## Zr2P3Se (space group P4mm)
r²SCAN+rVV10 results
density: 5.59 g cm⁻³
energy above the convex hull of competing phases: 30 meV atom⁻¹
energy of cohesion: 5.42 eV per atom
DOS(E_F): 0.18 per eV per atom

## LuPt2Te6 (space group P-3m1)
r²SCAN results
density: 8.83 g cm⁻³
energy above the convex hull of competing phases: 27 meV atom⁻¹
energy of cohesion: 3.94 eV per atom
DOS(E_F): 0.22 per eV per atom

## CuBr2 (space group C2/m)
r²SCAN+rVV10 results
density: 4.95 g cm⁻³
energy above the convex hull of competing phases: -91 meV atom⁻¹
energy of cohesion: 2.79 eV per atom
measured: density 4.77 g/cm³ (monoclinic), cohesive energy 2.27 eV per atom (heats of formation)

## LaPtGe (space group I41md)
r²SCAN results
density: 9.72 g cm⁻³
DOS(E_F): 0.56 per eV per atom

## tetragonal LaVO4 (space group I41/amd)
r²SCAN results
density: 4.62 g cm⁻³
energy above the convex hull of competing phases: -172 meV atom⁻¹
energy of cohesion: 6.61 eV per atom

## ZnCaSb2 (space group I4/mmm)
r²SCAN+rVV10 results
density: 5.72 g cm⁻³
energy above the convex hull of competing phases: 22 meV atom⁻¹
energy of cohesion: 2.98 eV per atom
DOS(E_F): 0.13 per eV per atom

## Ag2NaSbO4 (space group P2/c)
r²SCAN results
density: 6.59 g cm⁻³
energy above the convex hull of competing phases: 30 meV atom⁻¹
energy of cohesion: 3.73 eV per atom

## VRh (space group Cmmm)
r²SCAN results
density: 9.51 g cm⁻³
energy above the convex hull of competing phases: -43 meV atom⁻¹
energy of cohesion: 5.50 eV per atom
DOS(E_F): 0.46 per eV per atom

## WO2I2 (space group C2/c)
r²SCAN+rVV10 results
density: 6.36 g cm⁻³
energy above the convex hull of competing phases: -29 meV atom⁻¹
energy of cohesion: 4.75 eV per atom
measured: WO2I2 (phase not stated): density 6.39 g/cm³

## Th2SiH3 (space group P-3m1)
r²SCAN results
density: 8.66 g cm⁻³
energy above the convex hull of competing phases: 42 meV atom⁻¹
energy of cohesion: 4.51 eV per atom
DOS(E_F): 0.37 per eV per atom

## LiB13C2 (space group Imma)
r²SCAN results
density: 2.32 g cm⁻³
energy above the convex hull of competing phases: -19 meV atom⁻¹
energy of cohesion: 6.28 eV per atom

## AuLi2PSe4 (space group I-4)
r²SCAN results
density: 4.91 g cm⁻³
energy above the convex hull of competing phases: 105 meV atom⁻¹
energy of cohesion: 3.08 eV per atom